DFT results

Crystal, Space group, Method, Result
Rb2Gd2Te3S, P3m1, r2SCAN+rVV10, "electrons per atom (filled shells, Rb 4p) 6.0; band centre from the valence band top (filled shells, Rb 4p) -11.31 eV; electrons per atom (filled shells, Gd 5d) 1.8; electrons per atom (filled shells, Gd 4f) 7.1; band centre from the valence band top (filled shells, Gd 4f) -5.11 eV; electrons per atom (filled shells, Te 5s) 1.7"
Y4NiS3, P2/c, r2SCAN, "electrons per atom (filled shells, Y 4d) 2.1; electrons per atom (filled shells, Ni 3d) 8.9; band centre from the Fermi level (filled shells, Ni 3d) -2.02 eV; electrons per atom (filled shells, S 3p) 4.7; band centre from the Fermi level (filled shells, S 3p) -4.98 eV"
Zr4ZnAlC2, P-6m2, r2SCAN, "electrons per atom (filled shells, Zr 4d) 2.9; band centre from the Fermi level (filled shells, Zr 4d) -2.21 eV; electrons per atom (filled shells, Zn 3d) 9.9; band centre from the Fermi level (filled shells, Zn 3d) -6.77 eV; electrons per atom (filled shells, Al 3p) 2.2; band centre from the Fermi level (filled shells, Al 3p) -1.86 eV"
Ba₅Sb₃Cl, P6₃/mcm, r2SCAN+rVV10, "electrons per atom (filled shells, Cl 3p) 5.8; band centre from the valence band top (filled shells, Cl 3p) -5.67 eV"